Calculated properties

Q: What does r2SCAN+rVV10 give for hexagonal Ca₃RhGa₃Ge₂ [P-62m]?
A: The formation energy per atom is -0.67 eV atom⁻¹.

Task: estimate the SevenNet-l3i5 (machine-learned potential) result for Bi2S3 [R-3c].
Answer: formation energy per atom -0.34 eV atom⁻¹
When Bi2S3 (bismuthinite, Pnma) is measured, the formation enthalpy is -143.1 kJ/mol.

Q: What does DFT (PBEsol) give for trigonal SnAgAuInBi [P3m1]?
A: The formation energy per atom is 0.10 eV atom⁻¹.

Q: What does SevenNet-0 (machine-learned potential) give for tetragonal FePd₂Cu [P4/mmm] (remark: doubtful: it relaxed to a cell whose proportions differ from the given one's by over 8%)?
A: The formation energy per atom is -0.09 eV atom⁻¹.

Q: What does PET-OMat-S (machine-learned potential) give for monoclinic Cu₃AgCd₂I₈ [C2]?
A: The formation energy per atom is -0.48 eV atom⁻¹.

Task: estimate the DFT (PBEsol) result for In3Sn3GaBi [Pmm2].
Answer: formation energy per atom 0.02 eV atom⁻¹

Task: estimate the SCAN+rVV10 result for cubic Mg₂NF [Fd-3m].
Answer: formation energy per atom -2.00 eV atom⁻¹

Q: What does hybrid DFT (HSE06) give for monoclinic Bi₃AsTe₃ [P2₁/m] (remark: doubtful: it includes the strain energy of another functional's geometry)?
A: The formation energy per atom is -0.11 eV atom⁻¹.

Task: estimate the DFT (r2SCAN) result for orthorhombic Pt₅Cu [Cmmm].
Answer: formation energy per atom -0.10 eV atom⁻¹

Task: estimate the DFT (r2SCAN) result for a sheet of Pt3S2Te4.
Answer: formation energy per atom -0.38 eV atom⁻¹

Task: estimate the DFT (PBEsol) result for rhombohedral ordered Cd₀.₆Hg₀.₄S₀.₂Te₀.₈ [R3m].
Answer: formation energy per atom -0.30 eV atom⁻¹

Q: What does MACE-MPA-0 (machine-learned potential) give for triclinic Y₆NiBr₁₀ [P-1]?
A: The formation energy per atom is -1.73 eV atom⁻¹.

Q: What does DFT (PBEsol) give for Ag2HgSnS2Se2 [P1]?
A: The formation energy per atom is -0.20 eV atom⁻¹.

Q: What does DFT-LDA give for orthorhombic ZrPtNi₂Pd₂ [Imm2]?
A: The formation energy per atom is -0.48 eV atom⁻¹.

Q: What does PET-MAD-S 1.6 (machine-learned potential) give for tetragonal Ca₂LaCu [P4mm]?
A: The formation energy per atom is -0.02 eV atom⁻¹.

Q: What does DFT-LDA give for rhombohedral LaAlB₂O₆ [R-3]?
A: The formation energy per atom is -3.23 eV atom⁻¹.